Task: estimate the r2SCAN result for LaThN2 (R-3m, No. 166).
Answer: resistivity times mean free path along worst axis 15.7 ×10⁻¹⁶ Ω m²

Task: estimate the r2SCAN result for Sr4Pd2In3 (C2/m, No. 12).
Answer: resistivity times mean free path along worst axis 43.9 ×10⁻¹⁶ Ω m²